Simulation summary

CdZnSe2 (P3m1) by r²SCAN+D3(BJ) → ΔE$_f$ -0.8 eV per atom
SbS (P6$_3$/mmc) by GGA-PBEsol → ΔE$_f$ 0.0 eV per atom
ZrNbN$_2$ (P3m1) by PET-MAD-S 1.6 (machine-learned potential) → ΔE$_f$ -1.6 eV per atom
Ti3Mo3C2N4 (P-3m1) by r²SCAN → ΔE$_f$ -0.7 eV per atom
Ni3Si5P (P3m1) by GGA-PBEsol → ΔE$_f$ -0.4 eV per atom
Mn3AlC (Pm-3m), spins ferromagnetic by TPSS (remark: doubtful: it includes the strain energy of another functional's geometry) → ΔE$_f$ -0.2 eV per atom
MgZnAs$_2$O$_7$ (C2), C2 atomic arrangement with 33% mixed pairs by PBE+D4 (remark: doubtful: it includes the strain energy of another functional's geometry) → ΔE$_f$ -1.6 eV per atom
CaNi$_2$GaSi (I4mm) by PET-OMat-S (machine-learned potential) → ΔE$_f$ -0.5 eV per atom
PbSi$_2$Ge$_3$ (Cm) by GGA-PBE (remark: doubtful: it includes the strain energy of another functional's geometry) → ΔE$_f$ 0.2 eV per atom
Hf$_2$ZrGeO$_8$ (C222) by GGA-PBE → ΔE$_f$ -3.0 eV per atom
ordered Hf$_{0.5}$Zr$_{0.5}$O$_2$ (C2/m) by SevenNet-0+D3(BJ) (machine-learned potential) → ΔE$_f$ -3.5 eV per atom
Si$_3$Se$_2$O$_4$ (C2) by LDA (remark: doubtful: it includes the strain energy of another functional's geometry) → ΔE$_f$ -2.1 eV per atom
Pb$_2$InTaO$_6$ (lead indium tantalate) (Pmm2) by r²SCAN+rVV10 (remark: doubtful: it includes the strain energy of another functional's geometry) → ΔE$_f$ -2.1 eV per atom
Sr$_2$SnTiO$_6$ (P4/mmm) by GGA-PBE → ΔE$_f$ -2.7 eV per atom
FeAl$_2$ (Pmmm) by MACE-MPA-0 (machine-learned potential) → ΔE$_f$ -0.3 eV per atom [experiment: FeAl2 (P-1): formation enthalpy -81.46 kJ/mol (298 K)]
Hg$_2$ZnTe$_3$ (C2) by PET-OMat-S+D3(BJ) (machine-learned potential) → ΔE$_f$ -0.2 eV per atom
AuSn$_2$Sb$_2$ (C2/c) by GGA-PBEsol → ΔE$_f$ -0.1 eV per atom
BiMnO$_3$ (bismuth manganite) (R3) by GGA-PBE (remark: not the ground state) → ΔE$_f$ -1.4 eV per atom
In2PSb (P-4m2) by PBE+D3 → ΔE$_f$ -0.2 eV per atom
Cs$_2$AuInBr$_6$ (P4/mmm) by GGA-PBEsol → ΔE$_f$ -1.2 eV per atom
GaAlBN$_3$ (Cmcm) by LDA (remark: doubtful: it includes the strain energy of another functional's geometry) → ΔE$_f$ -0.8 eV per atom
K2NiF4-type Rb2MgF4 (I4/mmm) by GGA-PBEsol → ΔE$_f$ -3.1 eV per atom
ordered SnSe$_{1.5}$S$_{0.5}$, atomically thin sheet by PET-OMat-S (machine-learned potential) → ΔE$_f$ -0.4 eV per atom
AuIn$_4$ (Ccce) by MACE-MPA-0 (machine-learned potential) → ΔE$_f$ -0.1 eV per atom